formula, space group, system, method, remark, result
stibnite S3Sb2, -, "Au-for-Sb substitution (Au_Sb), at the 4c position, 6 × S at ⟨d⟩ = 2.84 Å", DD-RSH-CAM, a charge may not be stable, "ZPL energy for electron capture by the -1 charge state 1.10 eV; lattice relaxation energy for electron capture by the -1 charge state 0.63 eV; mean phonon energy ħω for electron capture at q = -1 18 meV; S (Huang–Rhys, lower bound) for e⁻ capture at q = -1 34.8; classical energy barrier to non-radiative electron capture by the defect in charge state -1 0.08 eV; emission peak energy for radiative electron capture in charge state -1 0.46 eV"
Al3N4Y, "Cm, No. 8", "Au-for-Y substitution (Au_Y), ordered phase of the alloy", HSE06, -, ZPL energy for electron capture by the 0 charge state 2.16 eV; lattice relaxation energy for electron capture by the 0 charge state 0.64 eV; mean phonon energy ħω for electron capture at q = 0 62 meV; classical energy barrier to non-radiative electron capture by the defect in charge state 0 0.90 eV; emission peak energy for radiative electron capture in charge state 0 1.52 eV; free-to-bound emission linewidth at 300 K (electron capture in charge state 0) 0.52 eV
α-Ga2O3, "R-3c, No. 167", Ce-for-Ga substitution (Ce_Ga), DD-RSH-CAM, not checked against measurements, "E_ZPL (hole capture, initial charge 0) 4.39 eV; Franck–Condon relaxation energy on hole trapping by the 0 charge state 1.17 eV; average phonon energy ⟨ħω⟩ for hole trapping at a defect of charge 0 77 meV; lower-bound estimate of the Huang–Rhys parameter S for hole trapping in charge state 0 15.2; crossing-point barrier for nonradiative multiphonon hole capture by the center in charge state 0 2.23 eV; luminescence peak if a centre of charge 0 captures a hole radiatively 3.23 eV"
wurtzite BeO, P63mc, interstitial Au, r2SCAN with HSE06 band edges, a lower state may be missing; the carriers may be the host's own; the guest may have taken a host atom's site, "E_ZPL (hole capture, initial charge -1) 5.93 eV; Franck–Condon relaxation energy on hole trapping by the -1 charge state 2.62 eV; average phonon energy ⟨ħω⟩ for hole trapping at a defect of charge -1 57 meV; crossing-point barrier for nonradiative multiphonon hole capture by the center in charge state -1 1.04 eV; PL FWHM (300 K, hole capture, initial charge -1) 1.02 eV"
InAlP2, P-4m2, F on P's site, r2SCAN with HSE06 band edges, -, "ZPL energy for electron capture by the +2 charge state 1.36 eV; lattice relaxation energy for electron capture by the +2 charge state 0.47 eV; mean phonon energy ħω for electron capture at q = +2 21 meV; S (Huang–Rhys, lower bound) for e⁻ capture at q = +2 22.2; classical energy barrier to non-radiative electron capture by the defect in charge state +2 0.41 eV; free-to-bound emission linewidth at 300 K (electron capture in charge state +2) 0.38 eV"
O6Pb2TiZr, "R3m, No. 160", Au in an interstitial position (Au_i), r2SCAN with HSE06 band edges, a lower state may be missing, ZPL energy for electron capture by the +3 charge state 2.17 eV; lattice relaxation energy for electron capture by the +3 charge state 1.19 eV; free-to-bound emission linewidth at 300 K (electron capture in charge state +3) 0.72 eV
CdMg3Te4, "P-43m, No. 215", "Re-for-Cd substitution (Re_Cd), ordered phase of the alloy", HSE06, -, "ZPL energy for electron capture by the +1 charge state 1.85 eV; lattice relaxation energy for electron capture by the +1 charge state 0.41 eV; mean phonon energy ħω for electron capture at q = +1 21 meV; S (Huang–Rhys, lower bound) for e⁻ capture at q = +1 20.0; classical energy barrier to non-radiative electron capture by the defect in charge state +1 1.25 eV; emission peak energy for radiative electron capture in charge state +1 1.44 eV"
Ga3AlP4, P-43m, "Mn on Ga's site, an ordered alloy", HSE06, this method missed its lab check on levels, "ZPL energy for electron capture by the 0 charge state 1.88 eV; lattice relaxation energy for electron capture by the 0 charge state 0.22 eV; mean phonon energy ħω for electron capture at q = 0 35 meV; S (Huang–Rhys, lower bound) for e⁻ capture at q = 0 6.3; classical energy barrier to non-radiative electron capture by the defect in charge state 0 3.15 eV; emission peak energy for radiative electron capture in charge state 0 1.66 eV"
rhombohedral Bi2Te3, "R-3m, No. 166", Pd-for-Bi substitution (Pd_Bi), HSE06, a charge may not be stable; this method missed its lab check on levels, ZPL energy for electron capture by the 0 charge state 0.48 eV
MgSe8Zn7, "F-43m, No. 216", "C-for-Se substitution (C_Se), ordered alloy, 16e site, 3 Zn + 1 Mg neighbours at a mean 2.47 Å", HSE06, -, "E_ZPL (hole capture, initial charge -2) 1.84 eV; Franck–Condon relaxation energy on hole trapping by the -2 charge state 0.48 eV; average phonon energy ⟨ħω⟩ for hole trapping at a defect of charge -2 38 meV; lower-bound estimate of the Huang–Rhys parameter S for hole trapping in charge state -2 12.5; crossing-point barrier for nonradiative multiphonon hole capture by the center in charge state -2 0.98 eV; luminescence peak if a centre of charge -2 captures a hole radiatively 1.36 eV"
ScAl7N8, Cm, "Ba on Al's site, an ordered alloy, on the 2a site with 4 N neighbours at a mean 1.91 Å", HSE06, a lower state may be missing; not checked against measurements, "ZPL energy for electron capture by the 0 charge state 3.92 eV; lattice relaxation energy for electron capture by the 0 charge state 0.83 eV; mean phonon energy ħω for electron capture at q = 0 67 meV; S (Huang–Rhys, lower bound) for e⁻ capture at q = 0 12.4; classical energy barrier to non-radiative electron capture by the defect in charge state 0 2.86 eV; emission peak energy for radiative electron capture in charge state 0 3.09 eV"
AsGeSe, "Pnna, No. 52", Bi-for-Se substitution (Bi_Se), DD-RSH-CAM, this method missed its lab check on levels, "E_ZPL (hole capture, initial charge -1) 1.57 eV; Franck–Condon relaxation energy on hole trapping by the -1 charge state 0.15 eV; average phonon energy ⟨ħω⟩ for hole trapping at a defect of charge -1 23 meV; lower-bound estimate of the Huang–Rhys parameter S for hole trapping in charge state -1 6.3; crossing-point barrier for nonradiative multiphonon hole capture by the center in charge state -1 3.50 eV; luminescence peak if a centre of charge -1 captures a hole radiatively 1.43 eV"
luzonite Ga3AlAs4, P-43m, "Bi on Al's site, an ordered alloy", DD-RSH-CAM, -, "E_ZPL (hole capture, initial charge 0) 1.01 eV; Franck–Condon relaxation energy on hole trapping by the 0 charge state 0.11 eV; luminescence peak if a centre of charge 0 captures a hole radiatively 0.90 eV; PL FWHM (300 K, hole capture, initial charge 0) 0.18 eV"
Al7GaN8, "Cm, No. 8", "Ca-for-Ga substitution (Ca_Ga), ordered phase of the alloy", r2SCAN with HSE06 band edges + a polaron self-interaction correction, this method missed its lab check on levels, "ZPL energy for electron capture by the 0 charge state 3.81 eV; lattice relaxation energy for electron capture by the 0 charge state 0.70 eV; mean phonon energy ħω for electron capture at q = 0 74 meV; S (Huang–Rhys, lower bound) for e⁻ capture at q = 0 9.5; classical energy barrier to non-radiative electron capture by the defect in charge state 0 3.42 eV; free-to-bound emission linewidth at 300 K (electron capture in charge state 0) 0.57 eV"
Al2MgO4 spinel, "Fd-3m, No. 227", P-for-Mg substitution (P_Mg), r2SCAN with HSE06 band edges, -, "E_ZPL (hole capture, initial charge 0) 5.10 eV; Franck–Condon relaxation energy on hole trapping by the 0 charge state 2.27 eV; average phonon energy ⟨ħω⟩ for hole trapping at a defect of charge 0 51 meV; lower-bound estimate of the Huang–Rhys parameter S for hole trapping in charge state 0 44.6; crossing-point barrier for nonradiative multiphonon hole capture by the center in charge state 0 0.88 eV; PL FWHM (300 K, hole capture, initial charge 0) 0.92 eV"
2H-MoSe2, -, Ce-for-Mo substitution (Ce_Mo), HSE06, not checked against measurements, ZPL energy for electron capture by the -1 charge state 0.72 eV; lattice relaxation energy for electron capture by the -1 charge state 0.07 eV; emission peak energy for radiative electron capture in charge state -1 0.65 eV; free-to-bound emission linewidth at 300 K (electron capture in charge state -1) 0.14 eV